Calculated properties

non-crystalline Al2O3 with 7.2 surface OH groups per square nanometer, reaction O-H* + MoCl5 → O-MoCl4* + HCl at a full inhibitor layer of 1,2,4-triazole (bound by triazole + OH* → C2H2N3* + H2O; 2.7 per nm²), less one molecule per cell,, 1.11 nm² supercell by HSE06-D3(BJ)//r2SCAN+rVV10 (remark: not checked against measurements; one patch of a glass that a learned potential made; the slab has a lower form) → ETS relative to the separated reactants -1.34 eV, activation barrier from the adsorbed state 0.55 eV, increase in TS energy caused by the inhibitor, relative to the uninhibited surface, each at its best site 0.10 eV, adsorbed-product state energy with respect to the isolated reactants -2.43 eV, E(separated products) − E(separated reactants) -1.91 eV
amorphous Si3N4 with 4.3 NH2 and 4.3 NH per 100 Å² of surface, reaction [C4H11O3Si]* + Mo(CO)6 → [C4H11O3Si]Mo(CO)5* + CO at a full inhibitor layer of butyltrihydroxysilane (bound by Si(nBu)(OH)3 + NH2* → SiC4H11O3* + NH3; 3.4 per nm²), 1.16 nm² supercell by r2SCAN+rVV10 (remark: not checked against measurements; from a constrained structure, not a true saddle; its edge-sharing tetrahedra may be unusually reactive; one patch of a glass that a learned potential made; the slab has a lower form) → ETS relative to the separated reactants 1.19 eV, activation barrier from the adsorbed state 1.68 eV